First-principles data

When a short-circuited Pt(111)/wurtzite Al$_{0.86}$B$_{0.14}$N(0001)/Pt(111) capacitor (single-domain ordered-alloy slab with 8 cation planes, minority cations forming zigzag chains, fcc platinum strained to fit the slab, atomically abrupt interfaces) is calculated with r2SCAN+rVV10 (remark: not checked against measurements; an electrode reconstructed), the out-of-plane polarization at the film center normalized to the bulk value is 100 %.
We ran r2SCAN on an O atom (bonded to 1 In and 2 Ga; 4.00 Å from the defect) at an O vacancy holding one H (charge +1; as H on metal; the missing O was bonded to 3 Ga; nearest metals Ga at 2.0 Å, Ga at 2.1 Å, Ga at 2.2 Å, In at 3.5 Å and In at 3.7 Å) in amorphous In-Ga oxide (In:Ga = 1:5) (remark: not checked against measurements; a learned potential made the glass; without the cell's charged background, about 0.2 eV higher per unit of positive charge; with the core hole its sign may differ) and found that its O 1s binding energy shift in the initial-state approximation, relative to the O mean in the pristine film is -0.28 eV and its ΔE$_{B}$(O 1s, initial state) with respect to the same site in the defect-free cell is -0.07 eV.
When N$_{2}$ on Rh(111) with 9.9 preadsorbed CO per nm² (periodic surface cell of 1.01 square nanometres) is calculated with optB88-vdW//rev-vdW-DF2 (remark: the same calculation in rev-vdW-DF2 missed its lab check on clean surfaces), the adsorption energy, with more negative values meaning stronger binding is -0.41 eV and the ΔE$_{ads}$ relative to the clean surface (positive = weaker adsorption) is 0.22 eV.
When interstitial O$_{2}$ in an amorphous In–Ga–Zn oxide with atomic ratio In:Ga:Zn = 1:3:6 (void-adjacent site average) is calculated with DD-PBE0 (remark: a learned potential made the glass; not checked against measurements; only 4 of 8 sites gave a value; it may sooner change its charge at most sites; a lower hop is often missed; one hop doesn't show how mobile it is; the sites that gave a value needn't be typical), the lowest E$_{m}$ (single O$_{2}$ hop, q = 0) is 1.95 eV.
When an F atom (bonded to 2 Ru of the surface) of the adsorbed product of the step WF6 → WF5* + F* on Ru(0001)-(2×2) with 0.25 ML of O in hcp sites (θ = 0.99 nm⁻²) is calculated with r2SCAN on r2SCAN+rVV10 geometries (remark: the product may have lower forms), the Bader charge on F in the ground state is -0.64 e, the Bader atomic charge q(F) in the core-hole final state, hole charge counted is -0.03 e and the Bader electron gain ΔN of the adsorbate in response to core ionization (overestimates the transferred charge) is 0.46.
We ran rev-vdW-DF2 on SiF$_{3}$I on Si-terminated Mo$_{5}$Si$_{3}$(110) (remark: this method missed its lab check on binding energies) and found that its harmonic Gibbs free energy of adsorption at 10 Pa and 200 °C is 0.84 eV, its harmonic Gibbs free energy of adsorption at 10 Pa and 300 °C is 1.08 eV and its harmonic Gibbs free energy of adsorption at 10 Pa and 400 °C is 1.32 eV.
When P trapped at a vacancy in Co (Fm-3m) (ferromagnetic, P next to 12 Co) is calculated with r2SCAN on rescaled RPBE geometries (remark: not checked against measurements; this functional tends to overestimate metals' moments), the interstitial P–vacancy binding energy without zero-point correction (positive = attractive) is 4.54 eV and the E$_{bind}$ of the P interstitial to the vacancy (positive if bound, ZPVE calculated with RPBE) is 4.59 eV.
When an O atom (of a hydroxyl; neighbours Ga at 1.87 Å (which has 5 O), Ga at 2.03 Å (4 O); H at 0.970 Å; 0.97 Å from the defect) at interstitial H (charge -1; as a hydroxyl; nearest metals Ga at 2.4 Å, Ga at 2.6 Å, Ga at 2.7 Å, Zn at 3.0 Å and Ga at 3.2 Å) in amorphous Ga-Zn oxide (Ga:Zn = 5:1) is calculated with LAK ΔSCF on r2SCAN geometries (remark: a learned potential made the glass; metals trap two of the electrons; without the cell's charged background, about 0.2 eV higher per unit of positive charge), the oxygen 1s core-level binding energy minus its mean value in the film without defects is 0.59 eV.